{"formula": "Co3MnO8", "sg": "R-3m", "case": "at 300 K", "xc": "r2SCAN+U+rVV10", "κ_lat (a axis) [W m-1 K-1]": 180, "b-direction phonon thermal conductivity kph [W m-1 K-1]": 180, "lattice thermal conductivity κl in the c direction [W m-1 K-1]": 4.3}
{"formula": "Cu3SbS4", "sg": "Pmn21", "case": "T = 300 K", "xc": "r2SCAN", "κ_lat [W m-1 K-1]": 5.5, "isotopically pure lattice thermal conductivity [W m-1 K-1]": 5.5, "lattice thermal conductivity at a grain size of 100 nm [W m-1 K-1]": 2.9, "lattice thermal diffusivity αL [mm²/s]": 2.8, "isochoric heat capacity Cv [MJ/(m³ K)]": 1.97, "anharmonic phonon line width in % of frequency (heat-capacity-weighted average)": 2.7, "experiment": "Cu3SbS4 (famatinite, I-42m): thermal conductivity 2.7 W/(m K) (300 K)"}
{"formula": "AgNiInF6", "sg": "P-31c", "case": "T = 300 K", "xc": "r2SCAN+U", "κ_lat (a axis) [W m-1 K-1]": 1.8, "b-direction phonon thermal conductivity kph [W m-1 K-1]": 1.8, "lattice thermal conductivity κl in the c direction [W m-1 K-1]": 0.96}
{"formula": "Li3LaAs2", "sg": "P-3m1", "case": "T = 600 K", "xc": "r2SCAN", "κ_lat [W m-1 K-1]": 1.6, "isotopically pure lattice thermal conductivity [W m-1 K-1]": 1.6, "lattice thermal conductivity at a grain size of 100 nm [W m-1 K-1]": 1.4, "lattice thermal diffusivity αL [mm²/s]": 0.78, "isochoric heat capacity Cv [MJ/(m³ K)]": 2.09, "anharmonic phonon line width in % of frequency (heat-capacity-weighted average)": 7.8}
{"formula": "SrRuO3", "sg": "C2/m", "case": "at 300 K", "xc": "r2SCAN", "κ_lat (a axis) [W m-1 K-1]": 6.5, "b-direction phonon thermal conductivity kph [W m-1 K-1]": 17, "lattice thermal conductivity κl in the c direction [W m-1 K-1]": 7.7, "experiment": "SrRuO3 (perovskite, Pnma): thermal conductivity 5.97 W/(m K)"}
{"formula": "SrLaAsSe", "sg": "R3m", "case": "T = 600 K", "xc": "r2SCAN+rVV10", "κ_lat [W m-1 K-1]": 4.0, "isotopically pure lattice thermal conductivity [W m-1 K-1]": 4.0, "lattice thermal conductivity at a grain size of 100 nm [W m-1 K-1]": 3.2, "lattice thermal diffusivity αL [mm²/s]": 2.9, "isochoric heat capacity Cv [MJ/(m³ K)]": 1.36, "anharmonic phonon line width in % of frequency (heat-capacity-weighted average)": 1.7}
{"formula": "Mg2Si2AsP3", "sg": "C2", "case": "at 600 K", "xc": "r2SCAN", "κ_lat (a axis) [W m-1 K-1]": 8.5, "b-direction phonon thermal conductivity kph [W m-1 K-1]": 8.2, "lattice thermal conductivity κl in the c direction [W m-1 K-1]": 9.4}
{"formula": "CuO", "sg": "P42/mmc", "case": "T = 300 K", "xc": "r2SCAN", "κ_lat (a axis) [W m-1 K-1]": 62, "b-direction phonon thermal conductivity kph [W m-1 K-1]": 62, "lattice thermal conductivity κl in the c direction [W m-1 K-1]": 35, "experiment": "CuO (C2/c): thermal conductivity 17.7 W/(m K) (ceramic, 310.9 K)"}
{"formula": "CrBe2 Laves phase", "case": "T = 600 K", "xc": "r2SCAN", "κ_lat [W m-1 K-1]": 18, "isotopically pure lattice thermal conductivity [W m-1 K-1]": 18, "lattice thermal conductivity at a grain size of 100 nm [W m-1 K-1]": 12, "lattice thermal diffusivity αL [mm²/s]": 4.6, "isochoric heat capacity Cv [MJ/(m³ K)]": 3.94, "anharmonic phonon line width in % of frequency (heat-capacity-weighted average)": 0.90}
{"formula": "Nd3AgSiSe7", "sg": "P63", "case": "at 300 K", "xc": "r2SCAN+rVV10", "κ_lat (a axis) [W m-1 K-1]": 1.3, "b-direction phonon thermal conductivity kph [W m-1 K-1]": 1.3, "lattice thermal conductivity κl in the c direction [W m-1 K-1]": 2.3}
{"formula": "Ba2CuZn2P3", "sg": "P63/mmc", "case": "T = 300 K", "xc": "r2SCAN", "κ_lat [W m-1 K-1]": 4.0, "isotopically pure lattice thermal conductivity [W m-1 K-1]": 4.0, "lattice thermal conductivity at a grain size of 100 nm [W m-1 K-1]": 2.7, "lattice thermal diffusivity αL [mm²/s]": 2.3, "isochoric heat capacity Cv [MJ/(m³ K)]": 1.73, "anharmonic phonon line width in % of frequency (heat-capacity-weighted average)": 2.4}
{"formula": "ZnInAlO4", "sg": "Cmcm", "case": "T = 300 K", "xc": "r2SCAN", "κ_lat (a axis) [W m-1 K-1]": 14, "b-direction phonon thermal conductivity kph [W m-1 K-1]": 16, "lattice thermal conductivity κl in the c direction [W m-1 K-1]": 21}
{"formula": "BaTb2PdO5", "sg": "P4/mbm", "case": "at 600 K", "xc": "r2SCAN", "κ_lat (a axis) [W m-1 K-1]": 1.7, "b-direction phonon thermal conductivity kph [W m-1 K-1]": 1.7, "lattice thermal conductivity κl in the c direction [W m-1 K-1]": 2.2}
{"formula": "La3ZnAlS7", "sg": "P63", "case": "T = 300 K", "xc": "r2SCAN", "κ_lat (a axis) [W m-1 K-1]": 1.6, "b-direction phonon thermal conductivity kph [W m-1 K-1]": 1.6, "lattice thermal conductivity κl in the c direction [W m-1 K-1]": 2.3}
{"formula": "CoPt2O6", "sg": "P-31m", "case": "T = 300 K", "xc": "r2SCAN+U", "remark": "metallic, and in good metals electrons carry most of the heat; the lattice part leaves out scattering by electrons, so may be too high", "κ_lat (a axis) [W m-1 K-1]": 26, "b-direction phonon thermal conductivity kph [W m-1 K-1]": 26, "lattice thermal conductivity κl in the c direction [W m-1 K-1]": 9.5}
{"formula": "NiGaAlO4", "sg": "Imma", "case": "T = 600 K", "xc": "r2SCAN+U", "κ_lat (a axis) [W m-1 K-1]": 16, "b-direction phonon thermal conductivity kph [W m-1 K-1]": 17, "lattice thermal conductivity κl in the c direction [W m-1 K-1]": 17}
{"formula": "Dy3CuSnSe7", "sg": "P63", "case": "T = 300 K", "xc": "r2SCAN", "κ_lat (a axis) [W m-1 K-1]": 0.58, "b-direction phonon thermal conductivity kph [W m-1 K-1]": 0.58, "lattice thermal conductivity κl in the c direction [W m-1 K-1]": 0.72}
{"formula": "Sc4C3", "sg": "I-43d", "case": "at 300 K", "xc": "r2SCAN", "κ_lat [W m-1 K-1]": 11, "isotopically pure lattice thermal conductivity [W m-1 K-1]": 11, "lattice thermal conductivity at a grain size of 100 nm [W m-1 K-1]": 8.3, "lattice thermal diffusivity αL [mm²/s]": 4.3, "isochoric heat capacity Cv [MJ/(m³ K)]": 2.45, "anharmonic phonon line width in % of frequency (heat-capacity-weighted average)": 1.0}
{"formula": "CsNaSe", "sg": "P4/nmm", "case": "at 300 K", "xc": "r2SCAN+rVV10", "κ_lat [W m-1 K-1]": 1.4, "isotopically pure lattice thermal conductivity [W m-1 K-1]": 1.4, "lattice thermal conductivity at a grain size of 100 nm [W m-1 K-1]": 1.0, "lattice thermal diffusivity αL [mm²/s]": 1.1, "isochoric heat capacity Cv [MJ/(m³ K)]": 1.23, "anharmonic phonon line width in % of frequency (heat-capacity-weighted average)": 3.2}
{"formula": "Rb2ZnGeSe4", "sg": "I-42m", "case": "T = 300 K", "xc": "r2SCAN+rVV10", "κ_lat (a axis) [W m-1 K-1]": 1.1, "b-direction phonon thermal conductivity kph [W m-1 K-1]": 1.1, "lattice thermal conductivity κl in the c direction [W m-1 K-1]": 3.3}
{"formula": "ScSbSe3", "sg": "P21/m", "case": "T = 300 K", "xc": "r2SCAN+rVV10", "κ_lat (a axis) [W m-1 K-1]": 4.5, "b-direction phonon thermal conductivity kph [W m-1 K-1]": 6.3, "lattice thermal conductivity κl in the c direction [W m-1 K-1]": 1.1}
{"formula": "Ti3SeCl7", "sg": "P3", "case": "T = 300 K", "xc": "r2SCAN+U+rVV10", "κ_lat (a axis) [W m-1 K-1]": 4.0, "b-direction phonon thermal conductivity kph [W m-1 K-1]": 4.0, "lattice thermal conductivity κl in the c direction [W m-1 K-1]": 0.99}
{"formula": "ZnCoF6", "sg": "R-3", "case": "at 300 K", "xc": "r2SCAN+U", "κ_lat (a axis) [W m-1 K-1]": 5.1, "b-direction phonon thermal conductivity kph [W m-1 K-1]": 5.1, "lattice thermal conductivity κl in the c direction [W m-1 K-1]": 6.7}
{"formula": "MnGeTeO6", "sg": "P-31c", "case": "T = 600 K", "xc": "r2SCAN+U", "κ_lat [W m-1 K-1]": 5.0, "isotopically pure lattice thermal conductivity [W m-1 K-1]": 5.0, "lattice thermal conductivity at a grain size of 100 nm [W m-1 K-1]": 3.9, "lattice thermal diffusivity αL [mm²/s]": 1.5, "isochoric heat capacity Cv [MJ/(m³ K)]": 3.32, "anharmonic phonon line width in % of frequency (heat-capacity-weighted average)": 2.8}
{"formula": "Cd2Ta2O7", "sg": "Fd-3m", "case": "at 300 K", "xc": "r2SCAN", "κ_lat [W m-1 K-1]": 2.1, "isotopically pure lattice thermal conductivity [W m-1 K-1]": 2.1, "lattice thermal conductivity at a grain size of 100 nm [W m-1 K-1]": 2.0, "lattice thermal diffusivity αL [mm²/s]": 0.79, "isochoric heat capacity Cv [MJ/(m³ K)]": 2.60, "anharmonic phonon line width in % of frequency (heat-capacity-weighted average)": 6.0}
{"formula": "Ca6Ni5O15", "sg": "P21", "case": "T = 300 K", "xc": "r2SCAN+U", "κ_lat [W m-1 K-1]": 3.4, "isotopically pure lattice thermal conductivity [W m-1 K-1]": 3.4, "lattice thermal conductivity at a grain size of 100 nm [W m-1 K-1]": 2.8, "lattice thermal diffusivity αL [mm²/s]": 1.2, "isochoric heat capacity Cv [MJ/(m³ K)]": 2.79, "anharmonic phonon line width in % of frequency (heat-capacity-weighted average)": 2.3}
{"formula": "TiS3", "sg": "P21/m", "case": "at 600 K", "xc": "r2SCAN+rVV10", "κ_lat (a axis) [W m-1 K-1]": 3.5, "b-direction phonon thermal conductivity kph [W m-1 K-1]": 7.3, "lattice thermal conductivity κl in the c direction [W m-1 K-1]": 0.94}
{"formula": "E-type Gd2Si2O7", "sg": "Pnma", "case": "T = 600 K", "xc": "r2SCAN", "κ_lat [W m-1 K-1]": 2.5, "isotopically pure lattice thermal conductivity [W m-1 K-1]": 2.6, "lattice thermal conductivity at a grain size of 100 nm [W m-1 K-1]": 2.0, "lattice thermal diffusivity αL [mm²/s]": 0.92, "isochoric heat capacity Cv [MJ/(m³ K)]": 2.77, "anharmonic phonon line width in % of frequency (heat-capacity-weighted average)": 3.8}
{"formula": "tetragonal As2O5", "case": "T = 600 K", "xc": "r2SCAN", "κ_lat [W m-1 K-1]": 2.5, "isotopically pure lattice thermal conductivity [W m-1 K-1]": 2.6, "lattice thermal conductivity at a grain size of 100 nm [W m-1 K-1]": 2.3, "lattice thermal diffusivity αL [mm²/s]": 0.85, "isochoric heat capacity Cv [MJ/(m³ K)]": 3.00, "anharmonic phonon line width in % of frequency (heat-capacity-weighted average)": 4.3}
{"formula": "ordered BaSe0.75S0.25", "sg": "R-3m", "case": "T = 600 K", "xc": "r2SCAN+rVV10", "κ_lat [W m-1 K-1]": 2.6, "isotopically pure lattice thermal conductivity [W m-1 K-1]": 2.6, "lattice thermal conductivity at a grain size of 100 nm [W m-1 K-1]": 2.0, "lattice thermal diffusivity αL [mm²/s]": 2.3, "isochoric heat capacity Cv [MJ/(m³ K)]": 1.17, "anharmonic phonon line width in % of frequency (heat-capacity-weighted average)": 3.4}
{"formula": "SrLaCoO4", "sg": "Cmcm", "case": "at 300 K", "xc": "r2SCAN+U", "κ_lat [W m-1 K-1]": 4.4, "isotopically pure lattice thermal conductivity [W m-1 K-1]": 4.4, "lattice thermal conductivity at a grain size of 100 nm [W m-1 K-1]": 3.3, "lattice thermal diffusivity αL [mm²/s]": 1.6, "isochoric heat capacity Cv [MJ/(m³ K)]": 2.67, "anharmonic phonon line width in % of frequency (heat-capacity-weighted average)": 3.5}
{"formula": "HoMoO4F", "sg": "P21/c", "case": "T = 600 K", "xc": "r2SCAN", "κ_lat [W m-1 K-1]": 1.5, "isotopically pure lattice thermal conductivity [W m-1 K-1]": 1.6, "lattice thermal conductivity at a grain size of 100 nm [W m-1 K-1]": 1.4, "lattice thermal diffusivity αL [mm²/s]": 0.56, "isochoric heat capacity Cv [MJ/(m³ K)]": 2.76, "anharmonic phonon line width in % of frequency (heat-capacity-weighted average)": 6.4}